Calculations on a neutral Hf vacancy in HfTiC2 (P4/nmm) (32-atom cell) with DFT (r2SCAN) yield an average DOS within approximately ±0.4 eV of the Fermi level of 0.221 states/eV per atom.
Calculations on InGa2N2As (P3m1) with DFT-LDA yield an average DOS within approximately ±0.4 eV of the Fermi level of 0.090 states/eV per atom.
With N12, we obtain for Co5Ag3 (Cmmm, no. 65) an average DOS within approximately ±0.4 eV of the Fermi level of 1.303 states/eV per atom, a spin polarisation of the electronic states near the Fermi level of -77.87 % and a maximum local spin moment of 1.685 μB.
With r2SCAN-L, we obtain for the neutral point defect V(Ni) in PdNiCuIn2 (P3m1, no. 156) (30-atom supercell) an average DOS within approximately ±0.4 eV of the Fermi level of 0.483 states/eV per atom.
With SCAN+rVV10, we obtain for the neutral point defect In(Sb) (site 2 of 2) in In4AsSb3 (P-1, no. 2) (32-atom supercell) an average DOS within approximately ±0.4 eV of the Fermi level of 0.475 states/eV per atom.
With hybrid DFT (HSE06), we obtain for the point defect Au(Ru) in CaRu2Zn2B (P4/mmm, no. 123) (substituted fraction x = 1/8) an average DOS within approximately ±0.4 eV of the Fermi level of 0.286 states/eV per atom.
With DFT (PBEsol), we obtain for the neutral point defect V(Pd) (site 4 of 5) in CrPd14Ag (P4/mmm, no. 123) (32-atom supercell) an average DOS within approximately ±0.4 eV of the Fermi level of 1.348 states/eV per atom, a spin polarisation of the electronic states near the Fermi level of 19.53 %, a net spin magnetisation per cell of 4.205 μB and a maximum local spin moment of 2.794 μB.
With HSEsol, we obtain for Zr2Co2Al (P4/mbm, no. 127) an average DOS within approximately ±0.4 eV of the Fermi level of 0.592 states/eV per atom.
Calculations on a neutral Co interstitial in Sc6CoTe2 (P-62m) (27-atom cell) with DFT (r2SCAN) yield an average DOS within approximately ±0.4 eV of the Fermi level of 0.806 states/eV per atom.
With r2SCAN+SOC, we obtain for the point defect Zr(Sc) (site 2 of 3) in Sc5Ru4Rh (P4/mmm, no. 123) (substituted fraction x = 1/20) an average DOS within approximately ±0.4 eV of the Fermi level of 0.689 states/eV per atom.
Calculations on GeSi6C (Amm2) with HSE12 yield an average DOS within approximately ±0.4 eV of the Fermi level of 0.029 states/eV per atom.
Calculations on the point defect Cd(Au) (10-fold site) in PdAu6 (P4/mmm, no. 123) (substituted fraction x = 1/24) with hybrid DFT (HSE06) yield an average DOS within approximately ±0.4 eV of the Fermi level of 0.230 states/eV per atom.
With WC, we obtain for a neutral Pb interstitial in Pt5PbSi (P4/mmm) (28-atom cell) an average DOS within approximately ±0.4 eV of the Fermi level of 0.362 states/eV per atom.
With r2SCAN+D3(BJ), we obtain for the point defect Bi(Nb) in Hf2NbS3Te3 (P3m1, no. 156) (substituted fraction x = 1/4) an average DOS within approximately ±0.4 eV of the Fermi level of 0.317 states/eV per atom.
With optB88-vdW, we obtain for SrIr (Pnma, no. 62) an average DOS within approximately ±0.4 eV of the Fermi level of 0.547 states/eV per atom.
With optB88-vdW, we obtain for the point defect Sc(Cu) in AuCu I (substituted fraction x = 1/16) an average DOS within approximately ±0.4 eV of the Fermi level of 0.311 states/eV per atom.
Calculations on Sn substituting for Sb (next to 4 Ga and 2 Sb) in In2Ga3Sb5 (F222) (1 in 15) with DFT (PBEsol) yield an average DOS within approximately ±0.4 eV of the Fermi level of 0.407 states/eV per atom.
Calculations on In2B2PAs3 (P-4m2, no. 115) with DFT (PBEsol) yield an average DOS within approximately ±0.4 eV of the Fermi level of 0.087 states/eV per atom.
Calculations on Pt2ZnGa2 (P-3m1, no. 164) with r2SCAN+SOC yield an average DOS within approximately ±0.4 eV of the Fermi level of 0.302 states/eV per atom.
Calculations on Hf2Zr2CoRuSi4 (Cm, no. 8) with TPSS yield an average DOS within approximately ±0.4 eV of the Fermi level of 0.564 states/eV per atom.
Calculations on Nb14ZnSn (P4/mmm, no. 123) with DFT (r2SCAN) yield an average DOS within approximately ±0.4 eV of the Fermi level of 1.012 states/eV per atom.
Calculations on the point defect B(C) in Ti6C2O (P4_2/mnm, no. 136) (doped with 25% boron) with DFT-LDA yield an average DOS within approximately ±0.4 eV of the Fermi level of 0.636 states/eV per atom.
With MS-B86bl, we obtain for the neutral point defect W(Ta) (site 1 of 2) in Ta2NbWS8 (Pmm2, no. 25) (24-atom supercell) an average DOS within approximately ±0.4 eV of the Fermi level of 0.487 states/eV per atom.
With DFT (r2SCAN), we obtain for the neutral point defect V(Si) (site 3 of 3) in Ca2Pt3ZnSi4 (P-4m2, no. 115) (40-atom supercell) an average DOS within approximately ±0.4 eV of the Fermi level of 0.356 states/eV per atom.
With optB88-vdW, we obtain for the neutral point defect V(Ge) in Ti4Si3Ge (P2/m, no. 10) (32-atom supercell) an average DOS within approximately ±0.4 eV of the Fermi level of 0.678 states/eV per atom.
With SG4, we obtain for Nb12Ta3Mo (Amm2, no. 38) an average DOS within approximately ±0.4 eV of the Fermi level of 1.307 states/eV per atom and a ΔH_mix relative to Nb3Mo (I4/mmm) and Nb3Ta (I4/mmm) of -1.179 meV atom⁻¹.
With DFT (PBEsol), we obtain for Au4CuInSn6 (R3) an average DOS within approximately ±0.4 eV of the Fermi level of 0.387 states/eV per atom.
With hybrid DFT (HSE06), we obtain for Hf5Te4 (I4/m, no. 87) an average DOS within approximately ±0.4 eV of the Fermi level of 0.447 states/eV per atom.
With hybrid DFT (HSE06), we obtain for the neutral point defect Li(i) in Sn2GeSi (P-6m2, no. 187) (32-atom supercell) an average DOS within approximately ±0.4 eV of the Fermi level of 0.181 states/eV per atom.
Calculations on P substituting for C (next to 3 Mo and 3 Ta) in Ta2Mo5C3N4 (P-6m2) (8.33% P) with r2SCAN+SOC yield an average DOS within approximately ±0.4 eV of the Fermi level of 0.405 states/eV per atom.
With rVV10, we obtain for ZrTiTe6 (P-1, no. 2) an average DOS within approximately ±0.4 eV of the Fermi level of 0.387 states/eV per atom and a ΔH_mix relative to ZrTe3 (P21/m) and TiTe3 (P21/m) of 7.982 meV atom⁻¹.
With hybrid DFT (HSE06), we obtain for the neutral point defect Sr(i) in SrHf3N4 (P6_3/mmc, no. 194) (48-atom supercell) an average DOS within approximately ±0.4 eV of the Fermi level of 0.181 states/eV per atom.